formula; symmetry; system; method; remark; result
TiPd4Zn3; P21/m; (001) facet, slab: large; the study of adsorption in HSE06 (starting from r²SCAN's structures); -; "adsorption energy of O by HSE06 1.21 eV; adsorption energy of CO by HSE06 -0.84 eV; adsorption energy of O less that of CO by HSE06 2.05 eV"
Ti2Os3Si; Immm; -; DFT-r2SCAN; -; volume 13.9 Å³ per atom
Hf8Pd9Sn7; F-43m; -; DFT-r2SCAN; -; "density 10.62 g/cm³; cohesive energy 5.29 eV/atom; states at Fermi level 0.231 per eV per atom"
Ca2CdS3; P-3m1; -; DFT-r2SCAN; -; electronic permittivity by r2SCAN 5.30
MgCoS2; I-42d; -; DFT-r2SCAN; -; net moment 0.00 μB per atom
AgF3; C2/c; -; DFT-r2SCAN; -; energy of formation -1.16 eV per atom
Ba5Ta2O9I2; P63/mmc; -; DFT-r2SCAN; -; net moment 0.00 μB per atom
behierite (TaBO4); -; -; DFT-HSE06; -; calculated least direct gap 5.29 eV
Ac3AuSiSe7; P63; -; r²SCAN+rVV10; -; bulk modulus 57 GPa
Ni2ZnSi3; R3m; (01-12) facet, spin-unpolarized; DFT-r2SCAN; -; surface energy 1.43 J/m²
Li7BiS2; I4/mmm; -; HSE06 with spin-orbit coupling; -; "excess of the least direct gap over the band gap by HSE06 with spin-orbit coupling 0.78 eV; narrowing of HSE06's band gap by spin-orbit coupling 0.04 eV"
ScCoGe; P-62m; -; DFT-r2SCAN; -; states at Fermi level 0.30 per eV per atom
Zr2Al2SiTe; Cmcm; -; r²SCAN+rVV10; -; "density 5.48 g/cm³; energy above competing phases 157 meV/atom; cohesive energy 5.09 eV/atom; states at Fermi level 0.50 per eV per atom"
HfSe2S; P21/m; -; DFT-r2SCAN; -; volume 23.2 Å³ per atom
BiZnO2Cl; P21/m; -; r²SCAN+rVV10; -; bulk modulus 42 GPa
ZnGaPS; Pmn21; -; DFT-HSE06; -; "calculated least direct gap 2.75 eV; calculated band gap with spin-orbit coupling 2.71 eV"
Cu2AuO4; C2/c; -; r²SCAN+U+rVV10; -; "largest atomic moment 0.55 μB; magnetisation 0.00 T; lead of parallel spins over the best other order -24.2 meV per magnetic atom"
ordered In0.25Al0.75Sb; I-42m; (102) facet; r²SCAN+rVV10; -; ionization potential 5.04 eV
B3AsP2; Cmc21; -; r²SCAN+rVV10; -; energy of formation -0.35 eV per atom
orthorhombic perovskite BaHfS3; -; elements: metals; r²SCAN+rVV10; -; energy of the cheapest swap of two unlike atoms 4.32 eV
As2Te2Se; R-3m; V(Te)^{×} defect, tellurium chemical potential at its upper limit; r²SCAN+rVV10; -; defect formation energy 1.30 eV
Pt4Cu2ZnAl; Cmmm; (011) facet; DFT-r2SCAN; -; surface energy 1.65 J/m²
SrBi12Sc10HfO36; P1; -; r²SCANh; -; "density 7.55 g/cm³; energy above competing phases 43 meV/atom"
HgMoTe2; P63/mmc; -; r²SCAN+rVV10; with spin-orbit coupling; energy above competing phases 50 meV/atom
LaBiSb; Cmcm; -; r²SCAN+D4; -; net moment 0.00 μB per atom
YbPtZnGa; Pnma; -; DFT-r2SCAN; -; "density 11.42 g/cm³; energy above competing phases 33 meV/atom; cohesive energy 3.83 eV/atom; states at Fermi level 0.79 per eV per atom"
Ce2Y2FeCo3Si4; Cmm2; -; DFT-r2SCAN; the magnetic order is undecided; net moment 0.00 μB per atom
NiPd7In2Al2; Pm; (012) facet, spin-unpolarized; r²SCAN+rVV10; -; surface energy 1.76 J/m²
α-ZnP2; P43212; (110) surface; DFT-r2SCAN; -; surface energy 0.84 J/m²
YB3O6; P63/mmc; -; DFT-HSE06; -; calculated band gap 5.78 eV
KAgMgTe2; I-4m2; -; r²SCAN+rVV10; -; "density 4.68 g/cm³; energy above competing phases -11 meV/atom; cohesive energy 3.06 eV/atom"
rock-salt YN; Fm-3m; -; DFT-r2SCAN; -; bulk modulus 170 GPa